## ordered Sr$_{4.5}$Ca$_{0.5}$Si$_3$ [No. 87]
r²SCAN results
remark: metallic, and in good metals electrons carry most of the heat
Pugh ratio (K/G): 1.41
longitudinal acoustic velocity: 4.57 km/s
transverse sound velocity: 2.76 km/s
Debye sound velocity v$_D$: 3.05 km/s
θ$_{Debye}$: 286 K
κ$_L$,min: 0.56 W/(m·K)

## Ca$_2$MnNb$_2$O$_8$ [No. 15]
r2SCAN+U results
dE_g/dP: -43.8 meV/GPa
calculated slope of E$_g$ versus the natural logarithm of volume: 4.99 eV
calculated direct band gap deformation potential ∂E$_g$,dir/∂ln V: 5.08 eV
logarithmic volume derivative of the magnetic moment: 0.12
bulk modulus B: 114 GPa

## Cs$_3$InCl$_4$ [No. 63]
r2SCAN+rVV10 shifted to the HSE06 gap results
static index of refraction (electronic only): 1.83
clamped-ion dielectric permittivity ε(∞): 3.34
RI at 589 nm: 1.88
birefringence Δn at long wavelengths: 0.034
birefringence at 589 nm: 0.039
ν$_d$: 21

## C$_{14}$H$_{10}$CuN$_2$O$_8$ [No. 2]
r2SCAN+rVV10 results
avg. Bader vol. (N): 12.4 Å³
avg. Bader vol. (H): 4.2 Å³
avg. Bader vol. (Cu): 10.8 Å³
avg. Bader vol. (C): 8.1 Å³
avg. Bader vol. (O): 15.5 Å³

## BaEr$_4$Si$_5$O$_{17}$ [No. 11]
r²SCAN results
stiffness matrix element C$_{11}$: 203 GPa
stiffness matrix element C$_{12}$: 90.3 GPa
stiffness matrix element C$_{13}$: 94.5 GPa
stiffness matrix element C$_{22}$: 170 GPa
stiffness matrix element C$_{23}$: 76.3 GPa
stiffness matrix element C$_{33}$: 260 GPa

## Sr$_3$MoN$_4$ [No. 15]
r²SCAN results
conduction-band effective mass at 2° from the normal to the (001) plane: 0.91 mₑ
electron effective mass at 2° from the a axis: 1.3 mₑ
effective mass of electrons along the crystallographic b axis: 1.6 mₑ

## Ca$_3$ReO$_6$ [No. 14]
r²SCAN results
compression modulus: 129 GPa

## β-vanadium pentoxide
r2SCAN+rVV10 results
stiffness matrix element C$_{44}$: 32.7 GPa
stiffness matrix element C$_{55}$: 35.3 GPa
stiffness matrix element C$_{66}$: 74.9 GPa
stiffness matrix element C$_{15}$: 3.7 GPa
stiffness matrix element C$_{25}$: -1.0 GPa
stiffness matrix element C$_{35}$: -5.2 GPa

## ordered Hf$_{0.75}$Zr$_{0.25}$Pt [No. 6]
r²SCAN results
L*: 76
CIELAB a*: -2
CIE b*: 4
metric chroma C*$_{ab}$: 4

## Cu$_2$SiP$_2$ [No. 122]
r²SCAN results
Pugh ratio (K/G): 2.22
longitudinal acoustic velocity: 6.23 km/s
transverse sound velocity: 3.31 km/s
Debye sound velocity v$_D$: 3.69 km/s
θ$_{Debye}$: 440 K
κ$_L$,min: 1.1 W/(m·K)

## Cu6TeSe2 [C2/c]
r²SCAN results
energy above the hull (EAH): 87 meV atom⁻¹
cohesion energy: 3.45 eV per atom
crystal density: 7.03 g/cm^3
formation energy with SOC: -0.041 eV per atom

## D019 titanium trialuminide
r²SCAN results
interband ε$_2$ at 0.5 eV: 41
interband ε$_2$ at 0.75 eV: 36
interband ε$_2$ at 1 eV: 29
interband ε$_2$ at 1.25 eV: 26
interband ε$_2$ at 1.5 eV: 24
interband ε$_2$ at 2 eV: 21

## YSc2Au4Zn [R-3m]
r²SCAN results
principal EFG component V$_{zz}$ at the Y site: -5.59 ×10²¹ V/m²
asymmetry parameter η of the Y EFG tensor: 0.00
principal EFG component V$_{zz}$ at the Sc site: 3.74 ×10²¹ V/m²
asymmetry parameter η of the Sc EFG tensor: 0.00
Sc quadrupolar coupling constant C$_Q$ (absolute value): 19.9 MHz
highest NQR transition frequency for Sc: 4.26 MHz

## ScV$_6$Ge$_6$ [No. 191]
r²SCAN results
unscreened intraband plasma energy: 2.36 eV
minimum Drude plasma frequency over polarization directions: 2.05 eV
position of the lowest plasmon resonance: 19.12 eV
fraction of incident sunlight absorbed by an opaque specimen: 45 %
light transmittance τ$_v$ of a 10 nm layer: 27 %
bandwidth of hyperbolic dispersion: 0.00 eV

## NiRh$_2$Ir [No. 47]
r²SCAN results
avg. Bader vol. (Ni): 10.4 Å³
avg. Bader vol. (Rh): 13.6 Å³
avg. Bader vol. (Ir): 15.0 Å³

## FrBS$_2$ [No. 167]
r2SCAN+rVV10 results
closest B–S contact distance: 1.77 Å
closest Fr–S contact distance: 3.55 Å

## C$_{24}$H$_{28}$Nd$_2$O$_{26}$ [No. 2]
r2SCAN+rVV10 results
formation energy from the elements: -0.95 eV per atom

## PbGe2Br6 [C2/m]
r2SCAN+rVV10 results
effective mass of electrons in the layer plane: 0.32 mₑ
electron density-of-states effective mass: 0.59 mₑ
N$_c$ at 300 K: 1.1e+19 cm^-3
gap to the next-higher conduction band: 0.52 eV
hole eff. mass: 1.7 mₑ
in-plane effective mass of holes: 1.9 mₑ

## BaHgF$_6$ [No. 166]
r²SCAN results
magnetic moment per atom: 0.00 μB/atom

## Ba$_2$Ag$_4$Sn$_3$Bi [No. 115]
r²SCAN results
stiffness matrix element C$_{11}$: 74.3 GPa
stiffness matrix element C$_{12}$: 37.2 GPa
stiffness matrix element C$_{13}$: 45.1 GPa
stiffness matrix element C$_{33}$: 73.4 GPa
stiffness matrix element C$_{66}$: 19.8 GPa

## RuPSe [No. 14]
r²SCAN results
average net Bader charge per Ru atom: 0.29 e
average net Bader charge per P atom: -0.04 e
average net Bader charge per Se atom: -0.25 e

## NpHIBr [R3m]
r2SCAN+rVV10 results
avg. Bader vol. (Np): 20.4 Å³
avg. Bader vol. (H): 7.7 Å³
avg. Bader vol. (I): 41.1 Å³
avg. Bader vol. (Br): 34.7 Å³

## RhGeSb [P21/c]
r²SCAN results
ρ × λ (worst axis): 23.9 ×10⁻¹⁶ Ω m²

## Mg5In2 [Cmcm]
r²SCAN results
number of electrons in occupied 5s states per In atom: 1.6
mean energy of the filled indium 5s states measured from the Fermi level: -5.73 eV
number of electrons in occupied 5p states per In atom: 3.4
mean energy of the filled indium 5p states measured from the Fermi level: -2.68 eV

## Mg5Al2Sn [I4/mcm]
r²SCAN results
stiffness matrix element C$_{11}$: 71.9 GPa
stiffness matrix element C$_{12}$: 35.7 GPa
stiffness matrix element C$_{13}$: 37.5 GPa
stiffness matrix element C$_{33}$: 48.5 GPa
stiffness matrix element C$_{44}$: 10.2 GPa
stiffness matrix element C$_{66}$: 5.1 GPa

## Tl3HfF7 [R3m]
r²SCAN results
shear modulus G: 9.6 GPa
Young's modulus: 26.2 GPa
Poisson's ratio: 0.36
crystal density: 7.42 g/cm^3
bulk modulus B: 32.0 GPa
A^U: 2.8

## BaMgPd$_2$Ga$_2$ [No. 164]
r²SCAN results
average net Bader charge per Ba atom: 1.25 e
average net Bader charge per Mg atom: 1.59 e
average net Bader charge per Pd atom: -1.22 e
average net Bader charge per Ga atom: -0.20 e

## Cs$_2$BaPa$_2$O$_7$ [No. 139]
r²SCAN results
number of electrons in occupied 5p states per Cs atom: 5.9
band center ε_5p − E$_{VBM}$ of occupied Cs states: -7.41 eV
number of electrons in occupied 5p states per Ba atom: 5.9
band center ε_5p − E$_{VBM}$ of occupied Ba states: -11.33 eV
number of electrons in occupied 6d states per Pa atom: 1.7
band center ε_6d − E$_{VBM}$ of occupied Pa states: -2.93 eV

## Ba$_4$HfO$_6$ [No. 167]
r²SCAN results
avg. Bader vol. (Ba): 24.5 Å³
avg. Bader vol. (Hf): 9.9 Å³
avg. Bader vol. (O): 15.6 Å³

## Co$_3$InSnS$_2$ [No. 166], 119Sn Mössbauer parameters
r²SCAN results
tin isomer shift referenced to SnO$_2$ or CaSnO$_3$: 2.05 mm/s
Sn quadrupole splitting: 2.49 mm/s
principal EFG component V$_{zz}$ at the Sn site: -30.1 ×10²¹ V/m²
asymmetry parameter η of the Sn EFG tensor: 0.00

## LiB$_6$C [No. 38]
r²SCAN results
effective mass of electrons: 0.32 mₑ

## SrMgAl2Ge2 [P-3m1]
r²SCAN results
Mg quadrupolar coupling constant C$_Q$ (absolute value): 2.77 MHz
highest NQR transition frequency for Mg: 0.831 MHz
principal EFG component V$_{zz}$ at the Al site: 0.23 ×10²¹ V/m²
asymmetry parameter η of the Al EFG tensor: 0.00
Al quadrupolar coupling constant C$_Q$ (absolute value): 0.810 MHz
highest NQR transition frequency for Al: 0.243 MHz